{"compound": "CsVI3 (cesium vanadium iodide)", "space_group": "#194", "system": "neutral native vanadium interstitial, 30-atom cell", "method": "GGA-PBEsol", "remark": "not the ground state; doubtful: two programs disagree under PBEsol", "largest atomic spin magnetic moment [Bohr magnetons]": 2.689}
{"compound": "In3GaN2As2", "space_group": "#35", "system": "neutral missing N atom, 32-atom cell, from the pure elements", "method": "r²SCAN", "E_form [eV]": 0.39}
{"compound": "Zr-Co-Pt compound ZrCoPt2", "space_group": "#139", "method": "r²SCAN", "length of lattice vector a [angstrom]": 3.949, "c-axis length [angstrom]": 7.977, "crystal density [g/cc]": 14.42, "mean nearest-neighbor separation [angstrom]": 2.792, "separation of the closest pair of atoms [angstrom]": 2.792}
{"compound": "Rb-Bi compound Rb3Bi", "system": "(110)-oriented film, about 10 Å thick, with Na for the outermost Rb", "method": "vdW-DF3-opt1", "remark": "doubtful", "E_vac − EF [eV]": 3.19}